Calculated properties

Formula & System & Theory & Remark & Wave number (harmonic) [cm-1] & Harmonic vibrational frequency upon H-to-D isotopic substitution [cm-1] \\
\hline
OH-terminated α-cristobalite SiO₂(101) with 4.9 single Si-OH groups per nm² & band of the Si-O stretch of OH bonded to Hf and Si (one mode per cell) at the reacting site before the step O-HfCl3* + H2Se → O-HfCl2(SeH)* + HCl (earlier: HfCl4 binds at O-H and loses Cl as HCl), simulation cell of 1.6 nm² & r²SCAN+rVV10 & such values missed their lab check in r2SCAN+rVV10; less sure, as it couples to atoms that were held & 830 & 808 \\